Computed values

ZnO(0001) (wurtzite, hydroxylated, bridging OH 5.6/nm²), reaction Ru(tmm)(CO)3 → Ru(tmm)(CO)2* + CO (Ru(tmm)(CO)3 = tricarbonyl(trimethylenemethane)ruthenium) at a full inhibitor layer of (dimethylamino)trimethylsilane (bound by SiMe3(NMe2) + H* → SiC3H9* + C2H7N; 2.8 per nm²), 1.44 nm² periodic slab model; rev-vdW-DF2//r2SCAN+rVV10 (remark: not checked against measurements; a structure isn't fully relaxed; from a constrained structure, not a true saddle; the polar slab has an unscreened field); apparent barrier (transition state vs. separated reactants) 3.35 eV; E_a from the adsorbed state 3.68 eV; ΔE‡ shift of the TS level by the inhibitor (inhibited − uninhibited, best site on each) 2.55 eV
amorphous SiO2 with 4.1 OH/nm², reaction O-H* + Co(iPr-amd)2 → O-Co(iPr-amd)* + HiPr-amd (Co(iPr-amd)2 = bis(N,N'-diisopropylacetamidinato)cobalt) at a full inhibitor layer of (dimethylamino)trimethylsilane (bound by SiMe3(NMe2) + H* → SiC3H9* + C2H7N; 2.8 per nm²), less one molecule per cell,, 1.45 nm² periodic slab model; rev-vdW-DF2//r2SCAN+rVV10 (remark: not checked against measurements; one patch of a glass that a learned potential made; the slab has a lower form); apparent barrier (transition state vs. separated reactants) -0.16 eV; E_a from the adsorbed state 0.60 eV; ΔE‡ shift of the TS level by the inhibitor (inhibited − uninhibited, best site on each) 0.59 eV; reaction energy with the products still adsorbed, referenced to the separated reactants -0.78 eV; ΔE, separated reactants → separated products 0.10 eV
amorphous MoO3 with 4.1 OH per nm² (a model of molybdenum's native oxide), reaction O-H* + HfCl4 → O-HfCl3* + HCl at a full inhibitor layer of bis(dimethylamino)dimethylsilane (bound by SiMe2(NMe2)2 + H* → SiC4H12N* + C2H7N; 2.0 per nm²), less one molecule per cell,, 1.46 nm² cell; HSE06-D3(BJ)//r2SCAN+rVV10 (remark: not checked against measurements; an unconfirmed saddle; one patch of a glass that a learned potential made); apparent barrier (transition state vs. separated reactants) -0.55 eV; E_a from the adsorbed state 0.62 eV; ΔE‡ shift of the TS level by the inhibitor (inhibited − uninhibited, best site on each) -0.04 eV
bare Cu(111), reaction [C3H4F3S]* + HfCl4 → Cl* + [C3H4F3S]HfCl3 at a full inhibitor layer of CF3C2H4SH (bound by CF3C2H4SH → C3H4SF3* + ½ H2; 6.1 per nm²), 1.48 nm² cell; r2SCAN+rVV10 (remark: not checked against measurements; a higher saddle may lie on the way; a surface atom is drawn up, over an unknown barrier; an inhibitor lifts off the surface, over an unknown barrier; from a constrained structure, not a true saddle; the products lie above the transition state); apparent barrier (transition state vs. separated reactants) 2.40 eV